{"compound": "ZnCdMg2Se4", "space_group": "#8", "method": "r2SCAN", "average of the 4 shortest interatomic distances from the Se site [Å]": 2.564}
{"compound": "Cd2AgCu3Si2Se4Te4", "space_group": "#5", "method": "r2SCAN", "average of the 4 shortest interatomic distances from the Se site [Å]": 2.513}
{"compound": "Hf2Se3", "space_group": "#12", "method": "r2SCAN", "average of the 4 shortest interatomic distances from the Se site [Å]": 2.683}
{"compound": "Mg4Zn3CdSe8", "space_group": "C2", "method": "HSE06", "average of the 4 shortest interatomic distances from the Se site [Å]": 2.547}
{"compound": "C2F6Se", "space_group": "#11", "method": "rev-vdW-DF2", "average of the 4 shortest interatomic distances from the Se site [Å]": 2.042}
{"compound": "Cu2GeSe3", "space_group": "#8", "method": "PBEsol", "average of the 4 shortest interatomic distances from the Se site [Å]": 2.410}
{"compound": "Hg2MgSe3", "space_group": "#9", "method": "r2SCAN", "average of the 4 shortest interatomic distances from the Se site [Å]": 2.644}